Simulation summary

| Crystal | Space group | System | Method | Remark | Result |
|---|---|---|---|---|---|
| Mg5Ga2Se8 | P2 | - | r2SCAN | - | cell volume per atom 26.0 Å³/atom |
| BaGaLuSe4 | #62 | - | r2SCAN+U ΔSCF, scaled to measurement | - | estimated energy of the first Ce³⁺ 4f–5d absorption band 2.62 eV |
| Ac3Bi2Ga3O12 | Ia-3d | neutral Ga vacancy, Ga-rich | r2SCAN | - | ΔEf 5.71 eV |
| Na4NbO6Y | #5 | - | PBEsol | - | bulk modulus 81 GPa |
| DyInTe2 | #166 | - | r2SCAN+rVV10 | - | calculated density 6.69 g cm⁻³; N(EF) 0.021 per eV per atom |
| CsGe2PdPt | #22 | - | r2SCAN | - | cell volume per atom 26.1 Å³/atom |
| BCoW(001) slab | #62 | nonmagnetic calculation | r2SCAN | - | surface energy per unit area 3.81 J m-2 |
| AgMn2Rh | #123 | - | r2SCAN | - | calculated density 8.82 g cm⁻³; ΔE vs. competing phases 18 meV per atom; cohesive energy (E_coh) 3.97 eV atom⁻¹; N(EF) 0.18 per eV per atom |
| O3Zr2 | #115 | - | PBEsol | - | bulk modulus 250 GPa |
| Ba3OPt(110) slab | #221 | - | r2SCAN+rVV10 | - | WF 2.47 eV |
| BeAl2SiO6 | P-1 | - | r2SCAN+rVV10 | - | net spin moment 0.00 μB/atom |
| ZnSnN2 | P3m1 | - | r2SCAN, without spin-orbit coupling, over all directions | - | electron effective mass m* 0.13 m₀ |
| BeBr6Pt(130) slab | #8 | - | r2SCAN | - | surface energy per unit area 0.08 J m-2 |
| F40LiNi7TiY7 | #1 | - | r2SCAN+U | - | shear elastic modulus 30 GPa; Young modulus 77 GPa |
| Ta8CoSiSb4H2 | I422 | - | r2SCAN | - | formation enthalpy 0.04 eV atom⁻¹ |
| Pd13Te3 | Fd-3m | - | r2SCAN | - | shear elastic modulus 25 GPa; Young modulus 71 GPa |
| Nb6Ta7Te26 | #167 | - | r2SCAN+D4 | - | calculated density 7.58 g cm⁻³; N(EF) 0.287 per eV per atom |
| Co2FeGaGeMnNi2 | #115 | - | r2SCAN | - | calculated density 8.49 g cm⁻³; cohesive energy (E_coh) 4.45 eV atom⁻¹; N(EF) 0.46 per eV per atom |
| Y2Ru3Ga | R-3m | (0001) surface | RPBE | - | energy of nitrogen adsorption with the revised Perdew–Burke–Ernzerhof (RPBE) functional -1.52 eV |
| KBa2AlO4 | P213 | - | HSE06 | - | calculated Eg 5.02 eV |
| Au3Sn(0001) slab | #194 | - | r2SCAN+rVV10 | - | surface energy per unit area 0.68 J m-2 |
| chalcopyrite CuGaS2 | I-42d | - | r2SCAN | - | Eb (hydrogenic donor) 26.3 meV; donor Bohr radius 28.0 Å; effective static dielectric constant seen by a point charge 9.7 |
| Ga2MgTe4 | #166 | - | r2SCAN+rVV10 | - | shear elastic modulus 17 GPa; Young modulus 44 GPa |
| AsNiSc2(001) slab | #59 | - | the study of adsorption in HSE06+D4 (starting from r2SCAN's structures) | on one of two sides that nearly tie | ΔE_ads of O (HSE06-D4) 0.24 eV |
| La3Lu3MoSb2 | P-62m | - | r2SCAN | - | bulk modulus 58 GPa |
| HfSiO4 | I41/amd | - | r2SCAN+rVV10 | - | net spin moment 0.00 μB/atom |
| ScTaGe | I4/mmm | - | r2SCAN | - | cell volume per atom 18.9 Å³/atom |
| AlBiO6SrTi | #146 | - | r2SCAN | - | cell volume per atom 11.4 Å³/atom |
| Ba3FeO8Si2 | #12 | - | r2SCAN | - | net spin moment 0.00 μB/atom |
| TaPt5Si | P4/mmm | - | r2SCAN | with spin-orbit coupling | ΔE vs. competing phases 33 meV per atom |
| Cu15Ir8O30Sc7 | #12 | - | HSE06 | - | formation enthalpy -1.48 eV atom⁻¹ |
| FeSi-type RhSn | - | - | r2SCAN | - | formation enthalpy -0.46 eV atom⁻¹ |